tetragonal Na<sub>2</sub>H<sub>4</sub>GaO<sub>4</sub>Cl in P4/nmm, no. 129 was studied in PBEsol, where its G<sub>VRH</sub> equals 16.39 GPa, its modulus of elasticity (Hill average) equals 42.22 GPa, its elastic stiffness c11 equals 50.84 GPa, its elastic stiffness c12 equals 22.63 GPa and its elastic stiffness c13 equals 25.83 GPa.

Within PBEsol, rhombohedral BeHg<sub>3</sub>S<sub>2</sub>Te<sub>2</sub> in R3m, no. 160 (on the lattice of BeCd3S2Te2) is found to have a G<sub>VRH</sub> of 14.78 GPa, a modulus of elasticity (Hill average) of 40.76 GPa, an elastic stiffness c11 of 78.01 GPa, an elastic stiffness c12 of 41.17 GPa, an elastic stiffness c13 of 41.79 GPa and an elastic stiffness c33 of 105.7 GPa.

Within PBEsol, In4GaSb5 in I-4 is found to have a G<sub>VRH</sub> of 22.21 GPa, a modulus of elasticity (Hill average) of 57.09 GPa, an elastic stiffness c11 of 69.24 GPa, an elastic stiffness c12 of 29.21 GPa, an elastic stiffness c13 of 34.33 GPa and an elastic stiffness c33 of 64.57 GPa.

monoclinic indium germanate in C2/m, no. 12 (at 9 GPa) was studied in r2SCAN, where its G<sub>VRH</sub> equals 53.73 GPa, its modulus of elasticity (Hill average) equals 145.5 GPa, its Hill-averaged Poisson ratio equals 0.354, its polycrystalline longitudinal sound velocity equals 6.305 km/s and its polycrystalline shear wave velocity equals 2.998 km/s.

Within PBEsol, PtCuPO2 in Cmc21 is found to have a G<sub>VRH</sub> of 41.92 GPa, a modulus of elasticity (Hill average) of 113.2 GPa, a Hill-averaged Poisson ratio of 0.350, a polycrystalline longitudinal sound velocity of 4.736 km/s, a polycrystalline shear wave velocity of 2.276 km/s and an elastic Debye temperature θ<sub>D</sub> of 322.4 K.

ScTaMo4 in C2/m was studied in PET-OMat-S (machine-learned potential), where its G<sub>VRH</sub> equals 71.03 GPa, its modulus of elasticity (Hill average) equals 188.7 GPa, its Hill-averaged Poisson ratio equals 0.328, its polycrystalline longitudinal sound velocity equals 5.264 km/s, its polycrystalline shear wave velocity equals 2.663 km/s and its elastic Debye temperature θ<sub>D</sub> equals 346.7 K.

Within EAM (force field), Mg2ZrCu in I4/mmm is found to have a G<sub>VRH</sub> of 29.59 GPa, a modulus of elasticity (Hill average) of 79.26 GPa, an elastic stiffness c11 of 121.0 GPa, an elastic stiffness c12 of 56.76 GPa, an elastic stiffness c13 of 75.33 GPa and an elastic stiffness c33 of 88.16 GPa.

trigonal HfZr<sub>3</sub>Ti<sub>3</sub>Al in P3m1, no. 156 was studied in PET-OMAD-S (machine-learned potential), where its G<sub>VRH</sub> equals 22.98 GPa, its modulus of elasticity (Hill average) equals 63.98 GPa, its elastic stiffness c11 equals 125.2 GPa, its elastic stiffness c12 equals 100.3 GPa, its elastic stiffness c13 equals 66.84 GPa and its elastic stiffness c33 equals 169.9 GPa.

WCu3Ni4 in I4/mmm was studied in MACE-MPA-0 (machine-learned potential), where its G<sub>VRH</sub> equals 76.90 GPa, its modulus of elasticity (Hill average) equals 200.9 GPa, its elastic stiffness c11 equals 255.0 GPa, its elastic stiffness c12 equals 142.1 GPa, its elastic stiffness c13 equals 143.9 GPa and its elastic stiffness c33 equals 199.0 GPa.

Within PET-OMat-S (machine-learned potential), B4P2AsSb in P3m1 is found to have a G<sub>VRH</sub> of 113.8 GPa, a modulus of elasticity (Hill average) of 264.3 GPa, an elastic stiffness c11 of 286.3 GPa, an elastic stiffness c12 of 61.00 GPa, an elastic stiffness c13 of 32.03 GPa and an elastic stiffness c33 of 349.6 GPa.

Within PET-MAD-S 1.6 (machine-learned potential), trigonal SnGe<sub>2</sub>SeTe<sub>2</sub> in P-3m1, no. 164 is found to have a G<sub>VRH</sub> of 28.81 GPa, a modulus of elasticity (Hill average) of 71.66 GPa, an elastic stiffness c11 of 83.32 GPa, an elastic stiffness c12 of 21.39 GPa, an elastic stiffness c13 of 35.07 GPa and an elastic stiffness c33 of 69.67 GPa.

orthorhombic K<sub>4</sub>Mg<sub>2</sub>SnSi in Amm2, no. 38 was studied in PET-OMat-S (machine-learned potential), where its G<sub>VRH</sub> equals 8.06 GPa, its modulus of elasticity (Hill average) equals 20.27 GPa, its Hill-averaged Poisson ratio equals 0.257, its polycrystalline longitudinal sound velocity equals 3.548 km/s, its polycrystalline shear wave velocity equals 2.028 km/s and its elastic Debye temperature θ<sub>D</sub> equals 200.9 K.

FeCo3N in Pm-3m was studied in PET-OMat-S (machine-learned potential), where its G<sub>VRH</sub> equals 79.66 GPa, its modulus of elasticity (Hill average) equals 212.6 GPa, its elastic stiffness c11 equals 355.7 GPa, its elastic stiffness c12 equals 142.5 GPa, its elastic stiffness c44 equals 65.46 GPa and its Hill-averaged Poisson ratio equals 0.334.

Within PET-OMat-S (machine-learned potential), tetragonal CeAsSb in P4/nmm, no. 129 is found to have a G<sub>VRH</sub> of 42.39 GPa, a modulus of elasticity (Hill average) of 106.0 GPa, an elastic stiffness c11 of 133.4 GPa, an elastic stiffness c12 of 68.30 GPa, an elastic stiffness c13 of 36.16 GPa and an elastic stiffness c33 of 103.4 GPa.

monoclinic Co<sub>3</sub>PdNi<sub>2</sub> in P2/m, no. 10 was studied in PET-OMat-S (machine-learned potential), where its G<sub>VRH</sub> equals 86.49 GPa, its modulus of elasticity (Hill average) equals 223.6 GPa, its Hill-averaged Poisson ratio equals 0.292, its polycrystalline longitudinal sound velocity equals 5.580 km/s, its polycrystalline shear wave velocity equals 3.022 km/s and its elastic Debye temperature θ<sub>D</sub> equals 442.2 K.

Within MACE-MPA-0 (machine-learned potential), YbCl2 in Pnnm (on the lattice of YbBr2) (remark: doubtful) is found to have a G<sub>VRH</sub> of 13.71 GPa, a modulus of elasticity (Hill average) of 28.75 GPa, a Hill-averaged Poisson ratio of 0.048, a polycrystalline longitudinal sound velocity of 2.681 km/s, a polycrystalline shear wave velocity of 1.847 km/s and an elastic Debye temperature θ<sub>D</sub> of 185.5 K.